First-principles data

r2SCAN shifted to the HSE06 gap + SOC gives PbMgBr4 in P2/m a long-wavelength limit of the optical refractive index n∞ of 2.08, an electronic dielectric constant of 4.33, an index of refraction at 589 nm of 2.18, a static electronic birefringence of 0.153, an optical birefringence at 589 nm of 0.180 and a Vd of 15. r2SCAN+rVV10 shifted to the HSE06 gap predicts that B2 barium selenide has a linear absorption coefficient (direct transitions, 589 nm) of 0.00 per μm and a photovoltaic efficiency limit of a 0.5 μm film from direct optical transitions of 15.5 %. r²SCAN predicts that Np2Zr2O5Se2 in I4/mmm has a NN Zr–O separation of 1.95 Å, a NN Np–O separation of 2.57 Å and a NN Np–Se separation of 3.02 Å. r2SCAN+U predicts that double perovskite barium manganese tungstate in Fm-3m has a bulk elastic modulus of 135 GPa. HSE gives K4CdBr6 in R-3c a computed energy gap of 4.51 eV. r2SCAN+rVV10 predicts that AgTaO(SeO3)2 in Cmcm has an electron effective mass along c of 0.61 m_e, an effective mass of electrons along the crystallographic a axis of 3.5 m_e and an effective mass of electrons along the crystallographic b axis of 3.7 m_e. r²SCAN predicts that Rb2PtAuO4 in Amm2 has a number of 2p electrons per oxygen atom in filled states of 5.0 and an occupied O 2p band centre relative to the VBM of -3.48 eV. r²SCAN gives Gd3BiO7 in P-1 a 45 component of the elastic stiffness tensor in Voigt notation of 5.4 GPa, a 46 component of the elastic stiffness tensor in Voigt notation of -0.8 GPa and a 56 component of the elastic stiffness tensor in Voigt notation of 3.2 GPa. r2SCAN+U gives ZnFeRhO4 in Imma an enthalpy of formation of -1.48 eV/atom. r²SCAN predicts that Ba2Au5Ga4 in Fmmm has an enthalpy of formation of -0.54 eV/atom. r²SCAN gives Rb2RhTe3O12 in R-3m a tellurium electric field gradient (Vzz) of -19.9 ×10²¹ V/m² and an asymmetry parameter of the electric field gradient at Te of 0.11. r²SCAN gives Zr4AuC2P in P-6m2 a computed energy gap of 0.00 eV.